[rigid-ion Morse (force field)] BST50 (BaSrTi₂O₆) (#107), +3.6% shear strain between [100] and [001] (remark: doubtful): energy relative to the unstrained cell = 6.473 meV/atom, shear stress = 4.624 GPa
[GFN1-xTB (tight binding)] GaAlPAs (#156), -0.5% biaxial strain in the (0001) plane: energy relative to the unstrained cell = 0.488 meV/atom, mean in-plane stress, positive in tension = -0.707 GPa
[EAM (force field)] B2 nickel monoaluminide, +2% uniaxial strain along [110], other dimensions held: energy relative to the unstrained cell = 3.863 meV/atom, uniaxial stress, positive in tension = 5.315 GPa
[PET-OMAD-S (machine-learned potential)] BaPb2Zr3O9 (Amm2), +2% uniaxial strain along [100]: energy relative to the unstrained cell = 3.859 meV/atom, uniaxial stress, positive in tension = 4.185 GPa
[PBEsol] SnSi₅C₆ (#156), -3% uniaxial strain along [0001]: energy relative to the unstrained cell = 15.77 meV/atom, uniaxial stress, positive in tension = -15.13 GPa
[SevenNet-0+D3(BJ) (machine-learned potential)] orthorhombic silicon disulfide (#72), +1.6% biaxial strain in the (001) plane: energy relative to the unstrained cell = 0.976 meV/atom, mean in-plane stress, positive in tension = 0.385 GPa
[MACE-MPA-0 (machine-learned potential)] NaFeSn2O6 (C2/c), +1.6% biaxial strain in the (001) plane (remark: not the ground state): energy relative to the unstrained cell = 2.165 meV/atom, mean in-plane stress, positive in tension = 1.514 GPa
[CHGNet 0.3.0 (machine-learned potential)] rock-salt SrO (Fm-3m), +2% uniaxial strain along [001]: energy relative to the unstrained cell = 2.033 meV/atom, uniaxial stress, positive in tension = 1.966 GPa
[MACE-MPA-0 (machine-learned potential)] TaNb2CN2 (P3m1), +1% biaxial strain in the (0001) plane: energy relative to the unstrained cell = 4.614 meV/atom, mean in-plane stress, positive in tension = 6.489 GPa
[LAK] 4H-SiC (P63mc), -2% uniaxial strain along [11-20]: energy relative to the unstrained cell = 6.935 meV/atom, uniaxial stress, positive in tension = -10.71 GPa
[PBE] GeSi₂N₄ (#6), -0.75% biaxial strain in the (100) plane: energy relative to the unstrained cell = 1.625 meV/atom, mean in-plane stress, positive in tension = -3.062 GPa
[MACE-MPA-0 (machine-learned potential)] BaSrNb2O6 (Fm-3m), -2.25% biaxial strain in the (001) plane: energy relative to the unstrained cell = 16.59 meV/atom, mean in-plane stress, positive in tension = -9.033 GPa
[PBEsol] MgZnO2 (Pmc21), +2% uniaxial strain along [100]: energy relative to the unstrained cell = 1.720 meV/atom, uniaxial stress, positive in tension = 2.345 GPa
[GFN1-xTB (tight binding)] fluorite-type nickel disilicide, -0.8% biaxial strain in the (110) plane: energy relative to the unstrained cell = 0.488 meV/atom, mean in-plane stress, positive in tension = -0.585 GPa
[PET-MAD-S 1.6 (machine-learned potential)] Ta5MoN6 (P-6m2), +2.4% biaxial strain in the (0001) plane: energy relative to the unstrained cell = 23.67 meV/atom, mean in-plane stress, positive in tension = 14.40 GPa
[MACE-MPA-0 (machine-learned potential)] Pb2SSe, sheet, +1% uniaxial strain along a shortest lattice vector: energy relative to the unstrained cell = 0.408 meV/atom, uniaxial stress, positive in tension = 0.276 N/m